Calculated properties

## SrSn3Te4 [P4/mmm, No. 123]
HSE06 + SOC results
intrinsic carrier density at room temperature: 3.2e+15 cm^-3
intrinsic carrier density at 600 K: 3.2e+17 cm^-3
intrinsic carrier density at 900 K: 2.8e+18 cm^-3

## α-ZrI2 [P21/m]
r2SCAN + SOC results
remark: The undoped crystal's own electrons and holes change the coefficient by 10 μV/K or more up to 10¹⁸ per cm³ at 300 K, up to 10²⁰ at 600 K and up to 10²⁰ at 900 K, and the second set's often at heavier doping and lower temperature too. Those values, of which some even have their sign reversed, hang on the gap, and on giving electrons and holes the same relaxation time. r2SCAN usually makes a gap too narrow. HSE06 gives these bands a gap of 0.64 eV
intrinsic carrier density at room temperature: 3.2e+17 cm^-3
intrinsic carrier density at 600 K: 1.5e+19 cm^-3
intrinsic carrier density at 900 K: 7.2e+19 cm^-3

## TiSe3 [P21/m, No. 11]
r2SCAN + SOC results
remark: The undoped crystal's own electrons and holes change the coefficient by 10 μV/K or more up to 10¹⁹ per cm³ at 300 K, up to 10²⁰ at 600 K and up to 10²⁰ at 900 K, and the second set's often at heavier doping and lower temperature too. Those values, of which some even have their sign reversed, hang on the gap, and on giving electrons and holes the same relaxation time. r2SCAN usually makes a gap too narrow. HSE06 gives these bands a gap of 0.46 eV
intrinsic carrier density at room temperature: 3.3e+18 cm^-3
intrinsic carrier density at 600 K: 3.7e+19 cm^-3
intrinsic carrier density at 900 K: 1.1e+20 cm^-3

## LiBeSb [P63mc, No. 186]
r2SCAN + SOC results
remark: The undoped crystal's own electrons and holes change the coefficient by 10 μV/K or more up to 10¹⁸ per cm³ at 900 K, and the second set's often at heavier doping and lower temperature too. Those values hang on the gap, and on giving electrons and holes the same relaxation time. r2SCAN usually makes a gap too narrow. HSE06 gives these bands a gap of 1.12 eV
intrinsic carrier density at 600 K: 5.3e+15 cm^-3
intrinsic carrier density at 900 K: 2.3e+17 cm^-3

## ordered W0.5Mo0.5Se2 [Cmm2, No. 35]
r2SCAN + SOC results
remark: The undoped crystal's own electrons and holes change the coefficient by 10 μV/K or more up to 10¹⁸ per cm³ at 900 K, and the second set's often at heavier doping and lower temperature too. Those values hang on the gap, and on giving electrons and holes the same relaxation time. r2SCAN usually makes a gap too narrow. HSE06 gives these bands a gap of 1.43 eV
intrinsic carrier density at 600 K: 3.5e+15 cm^-3
intrinsic carrier density at 900 K: 2.4e+17 cm^-3

## HfAuIn [F-43m, No. 216]
HSE06 + SOC results
intrinsic carrier density at room temperature: 2.1e+15 cm^-3
intrinsic carrier density at 600 K: 8.2e+17 cm^-3
intrinsic carrier density at 900 K: 7.8e+18 cm^-3

## AgCu2VSe4 [P-42m, No. 111]
HSE06 + SOC results
intrinsic carrier density at 900 K: 2e+16 cm^-3

## Sr3BN3 [P4/mmm]
HSE06 + SOC results
intrinsic carrier density at 900 K: 2.1e+16 cm^-3

## Cu2InBSe4 [I-4, No. 82]
r2SCAN + SOC results
remark: The undoped crystal's own electrons and holes change the coefficient by 10 μV/K or more up to 10¹⁸ per cm³ at 900 K, and the second set's often at heavier doping and lower temperature too. Those values hang on the gap, and on giving electrons and holes the same relaxation time. r2SCAN usually makes a gap too narrow. HSE06 gives these bands a gap of 1.63 eV
intrinsic carrier density at 600 K: 4.5e+15 cm^-3
intrinsic carrier density at 900 K: 1.9e+17 cm^-3

## TaS3 [P21/m]
HSE06 + SOC results
intrinsic carrier density at room temperature: 3.4e+15 cm^-3
intrinsic carrier density at 600 K: 1.1e+18 cm^-3
intrinsic carrier density at 900 K: 1e+19 cm^-3

## wurtzite-stannite Cu2CdSiSe4
HSE06 + SOC results
intrinsic carrier density at 900 K: 1.8e+15 cm^-3

## La2Te2S [Cmc21, No. 36]
HSE06 + SOC results
intrinsic carrier density at 900 K: 3.4e+15 cm^-3

## AuAsSe [Pca21, No. 29]
HSE06 + SOC results
intrinsic carrier density at 600 K: 6.6e+16 cm^-3
intrinsic carrier density at 900 K: 1.3e+18 cm^-3

## ZrPtGe [Pnma, No. 62]
r2SCAN + SOC results
remark: The undoped crystal's own electrons and holes change the coefficient by 10 μV/K or more up to 10²⁰ per cm³ at 300 K, up to 10²¹ at 600 K and up to 10²¹ at 900 K, and the second set's often at heavier doping and lower temperature too. Those values, of which some even have their sign reversed, hang on the overlap, and on giving electrons and holes the same relaxation time. HSE06 gives these bands no gap
intrinsic carrier density at room temperature: 9.4e+19 cm^-3
intrinsic carrier density at 600 K: 1.8e+20 cm^-3
intrinsic carrier density at 900 K: 3.4e+20 cm^-3

## WO3 [Pnma, No. 62]
r2SCAN + SOC results
remark: The undoped crystal's own electrons and holes change the coefficient by 10 μV/K or more up to 10¹⁹ per cm³ at 900 K, and the second set's often at heavier doping and lower temperature too. Those values hang on the gap, and on giving electrons and holes the same relaxation time. r2SCAN usually makes a gap too narrow. HSE06 gives these bands a gap of 1.95 eV
intrinsic carrier density at 900 K: 3e+17 cm^-3

## BiTeI [P3m1, No. 156]
r2SCAN + SOC results
remark: The undoped crystal's own electrons and holes change the coefficient by 10 μV/K or more up to 10¹⁹ per cm³ at 600 K and up to 10¹⁹ at 900 K, and the second set's often at heavier doping and lower temperature too. Those values, of which some even have their sign reversed, hang on the gap, and on giving electrons and holes the same relaxation time. r2SCAN usually makes a gap too narrow. HSE06 gives these bands a gap of 0.44 eV
intrinsic carrier density at room temperature: 1.1e+16 cm^-3
intrinsic carrier density at 600 K: 9.1e+17 cm^-3
intrinsic carrier density at 900 K: 5.9e+18 cm^-3

## paraelectric SbSI
r2SCAN + SOC results
intrinsic carrier density at 900 K: 9.5e+15 cm^-3

## Bi3SbTe6 [R-3m, No. 166]
HSE06 + SOC results
intrinsic carrier density at room temperature: 8.9e+17 cm^-3
intrinsic carrier density at 600 K: 1e+19 cm^-3
intrinsic carrier density at 900 K: 3e+19 cm^-3

## InS [P63/mmc]
r2SCAN + SOC results
intrinsic carrier density at 900 K: 1e+16 cm^-3

## 2H-MoSe2 [P63/mmc]
HSE06 + SOC results
intrinsic carrier density at 900 K: 2.6e+16 cm^-3

## Cu2Al2Te3S [C2, No. 5]
r2SCAN + SOC results
intrinsic carrier density at 900 K: 7.1e+15 cm^-3

## ordered Mg0.5Hg0.5Se [R3m, No. 160]
r2SCAN + SOC results
remark: The undoped crystal's own electrons and holes change the coefficient by 10 μV/K or more up to 10¹⁸ per cm³ at 600 K and up to 10¹⁹ at 900 K, and the second set's often at heavier doping and lower temperature too. Those values, of which some even have their sign reversed, hang on the gap, and on giving electrons and holes the same relaxation time. r2SCAN usually makes a gap too narrow. HSE06 gives these bands a gap of 1.00 eV
intrinsic carrier density at room temperature: 3.8e+13 cm^-3
intrinsic carrier density at 600 K: 4.2e+16 cm^-3
intrinsic carrier density at 900 K: 6e+17 cm^-3

## SrInAlTe4 [P4/nbm]
HSE06 + SOC results
intrinsic carrier density at 900 K: 2.2e+16 cm^-3

## Cu3PSe3S [Cm, No. 8]
HSE06 + SOC results
intrinsic carrier density at 600 K: 9.2e+14 cm^-3
intrinsic carrier density at 900 K: 8.5e+16 cm^-3